amorphous In-Ga oxide (In:Ga = 1:5), O atom (bonded to 3 Ga; 3.80 Å from the defect) at an O vacancy holding one H (charge +1; as H on metal; the missing O was bonded to 3 Ga; nearest metals Ga at 2.0 Å, Ga at 2.1 Å, Ga at 2.2 Å, In at 3.5 Å and In at 3.7 Å) | LAK on r2SCAN geometries (remark: such values missed their lab check; a learned potential made the glass) | electric quadrupole coupling constant C_Q of the O-17 nucleus: 5.60 MHz